ordered In0.2Al0.8As (Cc, monoclinic) by r2SCAN+rVV10 → formation energy -0.55 eV per atom